Crystal & System & Method & Remark & Result \\
\hline
c-ZnS:In (F-43m) with In_Zn on 6.25% of Zn sites, 1.6×10²¹ cm⁻³ & without spin-orbit coupling, periodic arrangement of neutral dopant atoms, undoped bulk r2SCAN cell dimensions & HSE06 on r²SCAN geometries & not checked against measurements; the conduction band edge is ill-defined & energy shift upon doping of the lowest majority-spin level of the split conduction band minimum -0.882 eV; spectral weight of the lowest sublevel of the split conduction band edge (majority spin) 58 %; doping-induced shift of the second-lowest sublevel of the split conduction band edge (majority spin) 0.591 eV; majority-spin spectral weight of the second-lowest level of the split bottom of the conduction band 41 % \\
gas-phase insertion pathway from Si(CH$_3$)$_4$ + SiHCl to CH$_3$SiHClSi(CH$_3$)$_2$CH$_3$ & - & transition-state theory with Eckart tunneling on PW6B95-D3(BJ)//ωB97X-D3(BJ) & the same calculation in ωB97M-V missed its lab check on rates; may be far slower at low pressure & log10 of the high-pressure-limit rate constant (cm³ molecule⁻¹ s⁻¹) at 100 °C -22.8; log10 of the high-pressure-limit rate constant (cm³ molecule⁻¹ s⁻¹) at 200 °C -21.1; log10 of the high-pressure-limit rate constant (cm³ molecule⁻¹ s⁻¹) at 300 °C -19.9; log10 of the high-pressure-limit rate constant (cm³ molecule⁻¹ s⁻¹) at 400 °C -19.0 \\